| Crystal | Symmetry | Case | Method | Reflectance at 589 nm [%] | Refractive index at 589 nm | Extinction coefficient at 589 nm | Refractive index at 193 nm | Extinction coefficient at 193 nm |
|---|---|---|---|---|---|---|---|---|
| monoclinic In3GaP3Bi | Cm, #8 | - | HLE17 | 37.29 | 3.729 | 1.192 | 1.251 | 2.261 |
| Y2Zn17 | R-3m | +2.4% biaxial strain in the (0001) plane, other dimensions held | PBEsol | 67.44 | 4.126 | 4.940 | 0.386 | 2.071 |